Compound  System  Functional  Remark  Lower bound on log10 of the oxidized Co:SiO$_2$ uptake-rate ratio at 150 °C  Lower bound on log10 of the oxidized Co:SiO$_2$ uptake-rate ratio at 250 °C  Lower bound on log10 of the oxidized Co:SiO$_2$ uptake-rate ratio at 350 °C  Upper limit of lg(R_Co,ox/R_SiO$_2$) at T = 150 °C  Upper limit of lg(R_Co,ox/R_SiO$_2$) at T = 250 °C  Upper limit of lg(R_Co,ox/R_SiO$_2$) at T = 350 °C
wurtzite CoO(0001) with 5.7 bridging OH per nm² (a model of cobalt's native oxide) versus amorphous SiO2 with 4.1 OH per nm²  initial uptake of tricarbonyl(trimethylenemethane)ruthenium with no inhibitor, precursor at 10 Pa  transition-state theory on rev-vdW-DF2//r2SCAN+rVV10 (no better than guessing on published processes)  this method missed its lab check on sticking probabilities; first steps on ideal surfaces, not a film's selectivity; one patch of a glass that a learned potential made; the limits are for a further step that takes 1 s or no time; the reference surface relaxed to a lower form; the slab has a lower form; this approach missed its lab check on selectivity; this method nearly closes the oxide's gap; uptake on oxidised Co is rough  -3.3  -2.0  -1.0  -2.1  0.4  3.0